CsHgScBr6 [P312] by r2SCAN+rVV10 shifted to the HSE06 gap -> ordinary refractive index at 589 nm 1.96, RI at 589 nm (along c) 1.89
C17H18O [P-1] by r2SCAN+rVV10 shifted to the HSE06 gap -> n at 589 nm along the indicatrix axis 47° from the crystallographic c axis 1.61, real part of the refractive index at 589 nm with the electric field 4° off the a axis 1.84, refractive index n at 43° from [010] (λ = 589 nm) 1.97
TlCaCeBr6 [P-31c] by r2SCAN+U shifted to the HSE06 gap -> ordinary refractive index at 589 nm 1.74, RI at 589 nm (along c) 1.72
BaMg2As2 [Pnma] by r2SCAN+rVV10 shifted to the HSE06 gap -> index of refraction along a at a wavelength of 589 nm 3.35, refractive index n along [010] at λ = 589 nm 3.29, RI at 589 nm (along c) 3.36
C11H8CdClN3S [P-1] by r2SCAN+rVV10 shifted to the HSE06 gap -> real part of the refractive index at 589 nm with the electric field 20° off the a axis 1.72, n at 589 nm along the indicatrix axis 18° from the crystallographic c axis 1.91, refractive index n at 37° from [010] (λ = 589 nm) 2.16
Au2SbS2 [C2/m] by r2SCAN+rVV10 shifted to the HSE06 gap -> index of refraction along a at a wavelength of 589 nm 3.61, refractive index n along [010] at λ = 589 nm 3.67, n(589 nm, E ⊥ ab) 3.83
Pb4As2S6ICl [Pmn21] by r2SCAN shifted to the HSE06 gap + SOC -> index of refraction along a at a wavelength of 589 nm 3.14, refractive index n along [010] at λ = 589 nm 3.42, RI at 589 nm (along c) 3.37
Li2Mo4O13 [P-1] by r2SCAN shifted to the HSE06 gap -> real part of the refractive index at 589 nm with the electric field 5° off the a axis 2.14, n at 589 nm along the indicatrix axis 30° from the crystallographic c axis 2.19, refractive index n at 28° from [010] (λ = 589 nm) 2.22